First-principles data

a shorted capacitor of polar (Pca21) Hf0.5Zr0.5O2 (111) between Ru(0001) electrodes (6 cation planes thick, ordered alloy, hcp Ru strained to fit the film, abrupt single-domain model, polarization counted from cubic fluorite, with 1/2 F added for each outermost cation at its top interface) was studied in r2SCAN+rVV10 (remark: not checked against measurements; such voltages were far off in lab checks, mostly with the wrong sign), where its built-in voltage (Φ_Bn,top − Φ_Bn,bottom)/q at D = 0 equals -0.03 V.
Within r2SCAN+rVV10, the reaction Si-O + HF → Si-F + H-O of one molecule with one Si-O bond in vitreous MgSiO3 (attack at Si with 4 O nearest neighbors, breaking a typical 1.61 Å bond to O, which has 2 Si and 1 Mg neighbors and bond angles of 126° and 130° with that bond) (remark: a learned potential made the glass; other bonds change too) is found to have a change in zero-point energy on forming the prereaction complex from the gas-phase molecule and the empty glass of 0.07 eV.
Within harmonic transition-state theory on RPBE//rev-vdW-DF2, CH2CH* + O* -> CH2C* + OH* on Rh (111) is found to have a log10 of the forward rate constant in s⁻¹ at 200 °C, per site at unit coverages of 2.2, a log10 of the forward rate constant in s⁻¹ at 300 °C, per site at unit coverages of 4.2, a log10 of the forward rate constant in s⁻¹ at 400 °C, per site at unit coverages of 5.6 and a log₁₀(k_−1/s⁻¹), reverse step, per site with θ = 1 for each reacting adsorbate, T = 300 °C of 2.7.
the aqueous cleavage of the Si-O bond of Si(OSiH3)2(CH3)-OSiH3 (a cluster model of a low-k organosilicate) by NH2OH (by its O) (3 additional explicit water molecules, 1 M etchant, associative mechanism) was studied in B3LYP-D4/C-PCM (remark: this method missed its lab check), where its ΔG(lower → upper point) at T = 25 °C using the barrier-determining pair from ωB97M-V equals 99.5 kJ mol⁻¹.
CH2NH* decomposition to CH2* and NH* over the N-terminated (10-11) facet of epsilon-TaN was studied in harmonic transition-state theory on rev-vdW-DF2 (remark: this method missed its lab check on barriers), where its log10 k_fwd (s⁻¹) at 200 °C equals -0.5, its log10 k_fwd (s⁻¹) at 300 °C equals 1.9, its log10 k_fwd (s⁻¹) at 400 °C equals 3.7, its log₁₀(k_−1/s⁻¹), reverse step, per site with θ = 1 for each reacting adsorbate, T = 300 °C equals -5.8 and its log10 of the reactive sticking coefficient at 300 °C equals 0.0.
Within PBEsol at r2SCAN's lattice, a N–H defect pair (N_As–H_i) in ZB GaAs (charge +1, C3v symmetry, local vibrational mode: the 2nd highest of 4, a bend or wag of H across its bond to N, 2-fold degenerate) is found to have a harmonic frequency calculated in the 64-atom host supercell with one k-point of 865 cm^-1.
the gas-phase protolysis IrCp(CO)2 + HCl → IrCl(CO)2 + CpH was studied in PW6B95-D3(BJ)//ωB97X-D3(BJ) (remark: the same calculation in ωB97M-V missed its lab check on transition metals' reaction enthalpies), where its enthalpy of reaction at 298 K equals 99.6 kJ mol⁻¹.
Within HSE06, a substitutional Al impurity at the Hf site (AlHf) in monoclinic HfO2 (charge +1, spin 1, about C1 symmetry, nucleus: O with 3 Hf at 2.03 to 2.18 Å, 2.71 Å from the atom with the most spin) (remark: a lower, rearranged state exists) is found to have a ¹⁷O isotropic hyperfine coupling constant of -5.64 MHz, a ¹⁷O dipolar hyperfine coupling T (A∥ = a_iso + 2T) of -4.41 MHz, a local spin population from Voronoi analysis of 0.052 electrons, a s-orbital spin population in the atom's PAW sphere of 0.002 electrons and a N_p↑ − N_p↓ in the atom's PAW sphere of 0.048 electrons.
CH2C(CH2)NH adsorbed on Si-terminated CoSi2(111) was studied in optB88-vdW//rev-vdW-DF2 (remark: the same calculation in rev-vdW-DF2 missed its lab check), where its formation energy relative to CH4(g), NH3(g) and H2(g) equals 2.48 eV.
Within HSE06 on r2SCAN geometries, an In atom (bonded to 5 O; 3.22 Å from the defect) at an O vacancy holding two H (charge 0; as two H on metals; the missing O was bonded to 4 In; nearest metals In at 2.3 Å, In at 2.6 Å, In at 2.6 Å, In at 2.8 Å and Zn at 3.0 Å) in amorphous indium-zinc oxide (1:2 In:Zn) (remark: such values missed their lab check, which had only other elements; a learned potential made the glass) is found to have a ¹¹⁵In quadrupolar coupling constant C_Q of -301 MHz.
Within LAK on r2SCAN geometries, a Zn atom (bonded to 4 O; 3.56 Å from the defect) at an O vacancy holding one H (charge +1; as H on metal; the missing O was bonded to 1 In and 2 Zn; nearest metals Zn at 2.0 Å, Zn at 2.2 Å, In at 2.5 Å, Zn at 3.0 Å and In at 3.1 Å) in amorphous In-Ga-Zn oxide (In:Ga:Zn = 2:1:3) (remark: such values missed their lab check; a learned potential made the glass) is found to have a ⁶⁷Zn quadrupolar coupling constant C_Q of 21.0 MHz.
gaseous Sn(SiCl3)Cl2 (name: dichloro(trichlorosilyl)tin) was studied in ωB97M-V//ωB97X-D3(BJ) (remark: not checked against measurements), where its adiabatic ionization energy equals 7.77 eV.
Within HSE06, a substitutional Fe impurity at the Si site (FeSi) in 4H-SiC (P63mc, #186) (4H polytype, charge +1, spin 3/2, on the hexagonal site of Si, about C3v symmetry, nucleus: Fe with 4 C at 1.94 to 1.95 Å, part of the defect and with the most spin) (remark: transition-metal guests' couplings missed their lab check; the ground state is unsure; the orbital term is left out, and may be large) is found to have a principal component of the ⁵⁷Fe hyperfine tensor (smallest in absolute value) of -2.17 MHz, an intermediate-magnitude eigenvalue of the iron-57 hyperfine A-tensor of -11.9 MHz, a largest-magnitude principal component of A(⁵⁷Fe) of -11.9 MHz and a core-electron contribution to the iron-57 contact hyperfine constant of -35.3 MHz.
the gas-phase reaction SiH2(CH3)2 → C2H6 + SiH2 was studied in ωB97M(2)//PBE0-D3(BJ) (remark: not checked against measurements), where its reaction enthalpy at 298 K equals 273.0 kJ mol⁻¹.
CH2CH2I* dissociation to C2H4* + I* at the (111) surface of nickel was studied in RPBE//rev-vdW-DF2 (remark: the saddle is mainly another motion than the bond's breaking), where its reaction barrier measured from the adsorbed reactant equals 0.24 eV.
the product complex of the gas-phase ligand exchange Al(C2H5)3 + Si2H6 → AlH(C2H5)2 + CH3CH2SiH2SiH3 (singlet) was studied in ωB97M-V//ωB97X-D3(BJ) (remark: not checked against measurements), where its enthalpy at 298 K with respect to the infinitely separated reactants equals -33.3 kJ mol⁻¹.